First-principles data

We ran LDA on the (110) rock-salt indium(II) selenide surface (8.4 Å thick film) and found that its density of states within about 0.2 eV of the Fermi energy is 0.211 states/eV per atom.
When the (100) La2Rh2Cd surface (space group No. 127) (7.6 Å thick film) is calculated with r2SCAN, the density of states within about 0.2 eV of the Fermi energy is 0.568 states/eV per atom.
We ran r2SCAN on ZrPtSi2 (space group No. 26) and found that its density of states within about 0.2 eV of the Fermi energy is 0.458 states/eV per atom.
When simple cubic Ge (space group Pm-3m) is calculated with WC, the density of states within about 0.2 eV of the Fermi energy is 0.463 states/eV per atom and the avg. Fermi velocity v_F is 14.22 10⁵ m/s.
We ran PBE on Hf3CN2 (space group No. 164) and found that its density of states within about 0.2 eV of the Fermi energy is 0.268 states/eV per atom, its shear modulus (VRH average) is 175.2 GPa, its E_Hill is 426.8 GPa, its C11 is 480.6 GPa, its C12 is 131.3 GPa and its C13 is 148.0 GPa.
We ran PBE+D3 on α-elemental tin (remark: doubtful) and found that its density of states within about 0.2 eV of the Fermi energy is 0.085 states/eV per atom.
When the (10-11) surface of 3R-CaSi2 (space group R-3m) (12.9 Å film) is calculated with r2SCAN, the density of states within about 0.2 eV of the Fermi energy is 0.387 states/eV per atom.
We ran PBE on the (001) ScZr2C3 surface (space group No. 139) (20.8 Å thick film) and found that its density of states within about 0.2 eV of the Fermi energy is 0.425 states/eV per atom.
We ran PBEsol on the (111) fluorite-type cobalt disilicide surface (18.6 Å thick film) and found that its density of states within about 0.2 eV of the Fermi energy is 0.483 states/eV per atom.
When the (100) ordered Ta0.25Nb0.75N surface (space group No. 44) (7.3 Å thick film) is calculated with r2SCAN, the density of states within about 0.2 eV of the Fermi energy is 0.484 states/eV per atom.
When the (11-20) Nb2CN surface (space group No. 166) (7.9 Å thick film) is calculated with r2SCAN, the density of states within about 0.2 eV of the Fermi energy is 0.357 states/eV per atom.
We ran PBEsol on IrPd (space group No. 123) and found that its density of states within about 0.2 eV of the Fermi energy is 1.307 states/eV per atom.